First-principles data

Formula & Case & Theory & Remark & Result \\
\hline
amorphous HfO2 surface with an OH density of 6.7 nm⁻² & (dimethylamino)dimethyl(3,3,3-trifluoropropyl)silane adsorbed, A = 1.19 nm², P = 10 Pa & transition-state theory on optB88-vdW//r2SCAN+rVV10 & not checked against measurements; one patch of a glass that a learned potential made & log10 of the equilibrium fractional coverage by the intact molecule, ignoring reactions (250 °C) -3.4 \\
clean W(110) & (cyclopentadienyl)trimethoxohafnium adsorbed on a full inhibitor layer of aniline (bound by aniline → C6H6N* + ½ H2; 2.7 per nm²), less one molecule per cell,, A = 1.48 nm², P = 10 Pa & transition-state theory on optB88-vdW//r2SCAN+rVV10 & not checked against measurements; with estimated vibrations & log10 of the equilibrium fractional coverage by the intact molecule, ignoring reactions (250 °C) -10.1 \\
clean Cu(111) & reaction [C7H8N]* + HfCl4 → Cl* + [C7H8N]HfCl3 at a full inhibitor layer of p-toluidine (bound by toluidine → C7H8N* + ½ H2; 4.0 per nm²), A = 1.48 nm² per cell & optB88-vdW//r2SCAN+rVV10 & not checked against measurements; the top may be a constrained point on the way into the layer & transition-state energy (relative to the separated reactants) 0.02 eV \\
TiN(100) (clean surface) & tricarbonyl(trimethylenemethane)ruthenium adsorbed on a full inhibitor layer of phenol (bound by phenol → C6H5O* + ½ H2; 5.6 per nm²), A = 1.78 nm² per cell & optB88-vdW//r2SCAN+rVV10 & not checked against measurements & molecular adsorption energy (negative if bound) -0.53 eV \\
methyl-functionalized amorphous SiO2 (model of SiOCH) with 2.8 Si-CH3/nm² and 1.4 OH/nm² & bis(hexafluoroacetylacetonato)copper adsorbed, A = 2.90 nm² per cell & transition-state theory on r2SCAN+rVV10 & not checked against measurements; one patch of a glass that a learned potential made; the slab may have a lower form & Arrhenius activation energy of molecular desorption (250 °C) 1.17 eV; log10 of the prefactor of molecular desorption in s⁻¹ (250 °C) 18.9; log10 of the rate constant of molecular desorption in s⁻¹ (150 °C) 4.8; log10 of the rate constant of molecular desorption in s⁻¹ (250 °C) 7.5; log10 of the rate constant of molecular desorption in s⁻¹ (350 °C) 9.3; log10 of the rate constant of molecular desorption in s⁻¹ (450 °C) 10.6 \\
clean Ru(0001) & reaction HfCp2Me2 → C12H15Hf* + H* (by C-H scission; HfCp2Me2 = bis(cyclopentadienyl)dimethylhafnium) at a full inhibitor layer of bis(dimethylamino)dimethylsilane (bound by SiMe2(NMe2)2 → SiC6H17N2* + ½ H2; 1.9 per nm²), A = 1.57 nm² per cell & r2SCAN+rVV10 & an unconfirmed saddle; the inhibitors move aside, over an unknown barrier & Bader charge of the reacting Ru atom at the transition state 0.08 e; Bader charge of the reacting C atom at the transition state -0.29 e; Bader charge of the reacting H atom at the transition state -0.04 e \\